Relaxed structures from a DFT study of IrCl(CO)3 adsorbed on Si-terminated IrSi(011) (axes b < a < c) precovered with 7.6 CH3 per nm²

They can include metastable forms and reference structures, such as a clean host or a free molecule. Learned potentials proposed many of the starting structures, and made any amorphous part.

A slab (C15ClH36Ir49O3Si48), relaxed in rev-vdW-DF2 with the first 48 atoms held:
152
Lattice="13.176 0 0 -5.5698 11.9409 0 0 0 25" pbc="T T F"
Si 6.923 2.416 6
Si -0.296 2.818 6
Si 2.237 5.401 6
Si 8.194 5.803 6
Si -2.449 8.386 6
Si 3.507 8.788 6
Si 6.04 11.371 6
Si -1.179 11.774 6
Ir 0.398 0.6 6.788
Ir 4.62 2.107 6.788
Ir 8.888 3.585 6.788
Ir -0.066 5.092 6.788
Ir 4.201 6.571 6.788
Ir 8.423 8.078 6.788
Ir -0.485 9.556 6.788
Ir 3.737 11.063 6.788
Ir 6.696 0.194 7.05
Ir 10.963 1.672 7.05
Ir 2.009 3.179 7.05
Ir 6.277 4.657 7.05
Ir -2.677 6.164 7.05
Ir 1.59 7.643 7.05
Ir 5.812 9.15 7.05
Ir -3.096 10.628 7.05
Si 2.703 0.961 7.837
Si 8.66 1.364 7.837
Si 11.193 3.947 7.837
Si 3.973 4.349 7.837
Si 6.506 6.932 7.837
Si -0.713 7.334 7.837
Si 1.82 9.917 7.837
Si 7.777 10.319 7.837
Si 12.434 0.724 8.916
Si 5.215 1.126 8.916
Si 7.747 3.709 8.916
Si 0.528 4.111 8.916
Si 3.061 6.694 8.916
Si 9.018 7.096 8.916
Si -1.625 9.68 8.916
Si 4.331 10.082 8.916
Ir 10.131 0.415 9.704
Ir 1.222 1.894 9.704
Ir 5.444 3.401 9.704
Ir 9.712 4.879 9.704
Ir 0.758 6.386 9.704
Ir 5.025 7.864 9.704
Ir -3.929 9.371 9.704
Ir 0.339 10.849 9.704
Ir 7.507 1.482 9.936
Ir -1.372 2.953 9.864
Ir 2.82 4.468 9.935
Ir 7.118 5.938 9.864
Ir -1.866 7.453 9.935
Ir 2.432 8.923 9.865
Ir 6.624 10.438 9.936
Ir -2.255 11.909 9.864
Si 3.501 2.257 10.699
Si 9.519 2.64 10.665
Si -1.185 5.241 10.703
Si 4.832 5.626 10.663
Si 7.304 8.227 10.702
Si 0.146 8.611 10.665
Si 2.618 11.212 10.703
Si -4.54 11.596 10.664
Si 0.12 2.051 11.91
Si 6.046 2.442 11.882
Si 8.612 5.035 11.91
Si 1.356 5.429 11.886
Si 3.924 8.022 11.909
Si -3.329 8.414 11.884
Si -0.76 11.005 11.91
Si 5.16 11.4 11.885
Ir 10.961 1.787 12.425
Ir 6.276 4.771 12.42
Ir 1.589 7.756 12.424
Ir -3.097 10.741 12.422
Ir 8.331 2.77 12.647
Ir 3.645 5.757 12.647
Ir -1.041 8.741 12.649
Ir 7.447 11.726 12.647
Ir 6.729 0.246 12.671
Ir 4.098 1.287 12.694
Ir 2.044 3.232 12.665
Ir -0.59 4.272 12.7
Ir -2.644 6.218 12.664
Ir 7.901 7.258 12.698
Ir 5.846 9.202 12.669
Ir 3.215 10.244 12.699
Si 9.084 0.59 13.584
Si 1.819 0.886 13.609
Si 4.4 3.574 13.568
Si 10.306 3.874 13.621
Si -0.292 6.558 13.581
Si 5.622 6.857 13.617
Si 8.2 9.545 13.58
Si 0.936 9.841 13.62
C 6.239 0.742 14.705
C 1.561 3.731 14.699
C -3.129 6.722 14.697
C 5.354 9.698 14.702
H -2.931 7.787 14.85
H 5.174 0.54 14.929
H 6.436 1.807 14.86
H 0.5 3.53 14.937
H 1.76 4.797 14.853
H 8.983 6.521 14.925
H 4.289 9.494 14.927
H 5.549 10.763 14.859
H 6.834 0.173 15.421
H 2.158 3.161 15.415
H -2.533 6.153 15.413
H 5.949 9.129 15.418
C 9.317 0.54 15.473
C 1.789 0.785 15.504
C 4.635 3.523 15.457
C 10.253 3.785 15.512
C -0.058 6.507 15.468
C 5.598 6.753 15.514
C 8.428 9.496 15.472
C 0.914 9.739 15.515
H 10.38 0.674 15.718
H 5.699 3.637 15.706
H 1.008 6.645 15.7
H -3.684 9.619 15.717
H 10.378 2.738 15.803
H 5.739 5.703 15.789
H 1.043 8.689 15.794
H -3.651 11.676 15.786
H 0.836 1.152 15.918
H 4.285 2.571 15.878
H 9.293 4.149 15.912
H 4.076 4.346 15.925
H -0.377 5.548 15.898
H 4.642 7.103 15.935
H 8.094 8.538 15.893
H -0.037 10.099 15.938
H 7.862 10.309 15.95
H 3.422 11.52 15.893
H 8.746 1.347 15.954
H 2.61 1.359 15.957
H 11.068 4.351 15.982
H -0.624 7.317 15.951
H 6.414 7.327 15.973
H 1.737 10.307 15.971
Cl -0.236 3.337 18.045
O 2.387 6.109 18.084
C 2.27 4.98 18.223
Ir 2.045 3.086 18.513
C 3.862 2.858 18.839
C 1.651 1.251 18.978
O 4.991 2.712 19.031
O 1.388 0.181 19.281

A slab (C15ClH36Ir49O3Si48), relaxed in rev-vdW-DF2 with the first 48 atoms held:
152
Lattice="13.176 0 0 -5.5698 11.9409 0 0 0 25" pbc="T T F"
Si 6.923 2.416 6
Si -0.296 2.818 6
Si 2.237 5.401 6
Si 8.194 5.803 6
Si -2.449 8.386 6
Si 3.507 8.788 6
Si 6.04 11.371 6
Si -1.179 11.774 6
Ir 0.398 0.6 6.788
Ir 4.62 2.107 6.788
Ir 8.888 3.585 6.788
Ir -0.066 5.092 6.788
Ir 4.201 6.571 6.788
Ir 8.423 8.078 6.788
Ir -0.485 9.556 6.788
Ir 3.737 11.063 6.788
Ir 6.696 0.194 7.05
Ir 10.963 1.672 7.05
Ir 2.009 3.179 7.05
Ir 6.277 4.657 7.05
Ir -2.677 6.164 7.05
Ir 1.59 7.643 7.05
Ir 5.812 9.15 7.05
Ir -3.096 10.628 7.05
Si 2.703 0.961 7.837
Si 8.66 1.364 7.837
Si 11.193 3.947 7.837
Si 3.973 4.349 7.837
Si 6.506 6.932 7.837
Si -0.713 7.334 7.837
Si 1.82 9.917 7.837
Si 7.777 10.319 7.837
Si 12.434 0.724 8.916
Si 5.215 1.126 8.916
Si 7.747 3.709 8.916
Si 0.528 4.111 8.916
Si 3.061 6.694 8.916
Si 9.018 7.096 8.916
Si -1.625 9.68 8.916
Si 4.331 10.082 8.916
Ir 10.131 0.415 9.704
Ir 1.222 1.894 9.704
Ir 5.444 3.401 9.704
Ir 9.712 4.879 9.704
Ir 0.758 6.386 9.704
Ir 5.025 7.864 9.704
Ir -3.929 9.371 9.704
Ir 0.339 10.849 9.704
Ir 11.79 2.938 9.851
Ir 7.112 5.945 9.93
Ir -2.258 11.905 9.858
Ir 7.504 1.491 9.952
Ir 2.842 4.499 9.998
Ir -1.857 7.461 10.006
Ir 2.419 8.905 9.956
Ir 6.644 10.466 10.024
Si 3.485 2.262 10.67
Si 9.498 2.655 10.657
Si -1.197 5.222 10.697
Si 4.848 5.647 10.672
Si 7.296 8.242 10.716
Si 0.159 8.597 10.671
Si 2.616 11.223 10.681
Si -4.53 11.622 10.661
Si 0.043 1.967 11.845
Si 1.332 5.415 11.833
Si -0.842 10.937 11.824
Si 5.983 2.428 11.851
Si 8.593 5.014 11.858
Si 3.907 7.992 11.882
Si -3.323 8.364 11.903
Si 5.116 11.335 11.889
Ir 10.878 1.741 12.366
Ir -3.147 10.695 12.356
Ir 6.675 0.228 12.608
Ir 4.064 1.248 12.637
Ir 1.942 3.144 12.639
Ir 6.277 4.68 12.579
Ir 8.286 2.736 12.667
Ir -0.614 4.239 12.7
Ir 7.884 7.239 12.692
Ir -1.02 8.608 12.684
Ir 3.172 10.2 12.674
Ir 7.348 11.659 12.728
Ir 3.601 5.678 12.753
Ir -2.704 6.154 12.752
Ir 5.8 9.149 12.753
Ir 1.633 7.585 12.998
Si 0.913 9.954 13.39
Si 8.992 0.559 13.579
Si 1.862 0.788 13.591
Si 4.235 3.474 13.641
Si 10.322 3.795 13.615
Si -0.428 6.425 13.645
Si 8.184 9.516 13.622
Si 5.646 6.845 13.666
C 2.724 6.58 14.371
C 7.125 4.122 14.493
H 7.607 3.095 14.575
C 1.169 3.547 14.606
C 6.062 0.49 14.672
C 12.495 0.473 14.705
H 0.048 3.571 14.669
C 9.8 6.59 14.732
H 4.982 0.298 14.795
H 11.414 0.439 14.809
H 7.879 4.842 14.818
H 8.694 6.679 14.786
C 5.248 9.569 14.782
H -0.376 1.509 14.887
H 5.174 10.648 14.911
H 6.272 1.52 14.973
H 1.531 4.508 14.972
H -2.955 7.552 15.031
H 4.277 9.124 15.04
H 6.343 4.052 15.249
Ir 0.252 8.714 15.179
H 1.44 2.777 15.332
H 1.009 11.752 15.358
C 9.01 0.492 15.493
C 2.181 0.587 15.457
C 4.224 3.391 15.543
C 10.413 3.552 15.501
H 10.087 5.835 15.466
H 5.994 9.194 15.487
C 8.482 9.376 15.499
H 7.373 11.766 15.463
O 2.794 6.454 15.55
C 5.735 6.734 15.563
H 3.192 0.95 15.678
H 10.771 2.527 15.664
H -3.617 9.39 15.703
H -3.39 11.452 15.652
H 3.041 11.468 15.832
H 10.004 0.607 15.939
H 8.376 1.294 15.898
H 3.258 2.984 15.853
H 5.567 5.706 15.89
Cl -0.396 6.245 15.85
H 6.739 7.028 15.9
H 8.082 8.437 15.898
H 4.998 2.746 15.977
H 9.448 3.662 16.016
H 11.138 4.234 15.964
H 4.289 4.394 15.984
H 5.002 7.363 16.076
H 8.021 10.196 16.063
H 1.484 1.056 16.161
C -0.941 9.711 16.226
C 1.685 8.898 16.394
O -1.565 10.371 16.943
O 2.536 9.123 17.141

A slab (C15ClH36Ir49O3Si48), relaxed in rev-vdW-DF2 with the first 48 atoms held:
152
Lattice="13.176 0 0 -5.5698 11.9409 0 0 0 25" pbc="T T F"
Si 6.923 2.416 6
Si -0.296 2.818 6
Si 2.237 5.401 6
Si 8.194 5.803 6
Si -2.449 8.386 6
Si 3.507 8.788 6
Si 6.04 11.371 6
Si -1.179 11.774 6
Ir 0.398 0.6 6.788
Ir 4.62 2.107 6.788
Ir 8.888 3.585 6.788
Ir -0.066 5.092 6.788
Ir 4.201 6.571 6.788
Ir 8.423 8.078 6.788
Ir -0.485 9.556 6.788
Ir 3.737 11.063 6.788
Ir 6.696 0.194 7.05
Ir 10.963 1.672 7.05
Ir 2.009 3.179 7.05
Ir 6.277 4.657 7.05
Ir -2.677 6.164 7.05
Ir 1.59 7.643 7.05
Ir 5.812 9.15 7.05
Ir -3.096 10.628 7.05
Si 2.703 0.961 7.837
Si 8.66 1.364 7.837
Si 11.193 3.947 7.837
Si 3.973 4.349 7.837
Si 6.506 6.932 7.837
Si -0.713 7.334 7.837
Si 1.82 9.917 7.837
Si 7.777 10.319 7.837
Si 12.434 0.724 8.916
Si 5.215 1.126 8.916
Si 7.747 3.709 8.916
Si 0.528 4.111 8.916
Si 3.061 6.694 8.916
Si 9.018 7.096 8.916
Si -1.625 9.68 8.916
Si 4.331 10.082 8.916
Ir 10.131 0.415 9.704
Ir 1.222 1.894 9.704
Ir 5.444 3.401 9.704
Ir 9.712 4.879 9.704
Ir 0.758 6.386 9.704
Ir 5.025 7.864 9.704
Ir -3.929 9.371 9.704
Ir 0.339 10.849 9.704
Ir 7.507 1.482 9.935
Ir -1.371 2.953 9.863
Ir 2.821 4.467 9.937
Ir 7.118 5.938 9.864
Ir -1.866 7.453 9.938
Ir 2.431 8.923 9.865
Ir 6.624 10.438 9.935
Ir -2.254 11.909 9.864
Si 3.502 2.256 10.704
Si 9.518 2.641 10.662
Si -1.186 5.242 10.701
Si 4.833 5.625 10.665
Si 7.305 8.227 10.701
Si 0.146 8.611 10.667
Si 2.618 11.212 10.703
Si -4.54 11.596 10.663
Si 0.126 2.052 11.909
Si 6.045 2.445 11.885
Si 8.614 5.037 11.909
Si 1.361 5.431 11.884
Si 3.924 8.021 11.91
Si -3.325 8.413 11.887
Si -0.76 11.008 11.911
Si 5.16 11.397 11.884
Ir 10.965 1.783 12.414
Ir 6.278 4.772 12.423
Ir 1.589 7.758 12.426
Ir -3.096 10.743 12.421
Ir 8.334 2.772 12.649
Ir 3.647 5.756 12.649
Ir 7.449 11.729 12.646
Ir 6.731 0.249 12.669
Ir 4.1 1.29 12.701
Ir 2.046 3.233 12.671
Ir -0.584 4.275 12.694
Ir -2.641 6.216 12.676
Ir 7.902 7.259 12.696
Ir -1.04 8.743 12.652
Ir 5.846 9.203 12.667
Ir 3.214 10.245 12.7
Si 9.084 0.591 13.582
Si 1.82 0.887 13.619
Si 4.401 3.577 13.586
Si 10.316 3.862 13.609
Si -0.289 6.56 13.581
Si 5.622 6.857 13.616
Si 8.199 9.548 13.569
Si 0.936 9.846 13.623
C 6.24 0.749 14.702
C 1.556 3.728 14.705
C 10.032 6.684 14.715
C 5.358 9.703 14.701
H 5.175 0.547 14.927
H 6.437 1.814 14.859
H 0.492 3.522 14.931
H 1.748 4.795 14.86
H 8.971 6.461 14.938
H -2.96 7.75 14.884
H 4.294 9.502 14.928
H 5.556 10.768 14.856
H 6.834 0.18 15.419
H 2.155 3.163 15.42
H -2.537 6.112 15.42
H 5.953 9.133 15.416
C 9.313 0.549 15.472
C 1.795 0.784 15.514
C 4.636 3.534 15.475
C 10.365 3.73 15.497
C -0.059 6.513 15.474
C 5.607 6.763 15.508
C 8.436 9.491 15.458
C 0.913 9.743 15.517
H 10.38 0.645 15.717
H 10.557 2.681 15.748
H 5.699 3.662 15.724
H 1.005 6.637 15.72
H -3.675 9.626 15.696
H 5.745 5.719 15.804
H 1.054 8.694 15.793
H -3.642 11.675 15.791
H 0.843 1.141 15.936
H 8.771 1.379 15.947
H 4.302 2.578 15.901
H -1.986 4.323 15.914
H -0.393 5.556 15.898
H 4.664 7.133 15.94
H -0.622 7.332 15.946
H 6.439 7.334 15.941
H 8.119 8.517 15.855
H -0.042 10.092 15.942
H 3.386 11.543 15.899
H 2.616 1.352 15.972
H 9.422 4.038 15.974
H 4.071 4.348 15.951
H 1.729 10.318 15.975
H 7.861 10.287 15.952
O -2.118 8.849 18.045
Cl 7.629 4.75 18.141
C -2.861 7.972 18.154
Ir 9.122 6.547 18.254
C 7.618 7.721 18.52
C 10.549 5.287 18.559
O 6.734 8.393 18.797
O -1.808 4.549 18.865
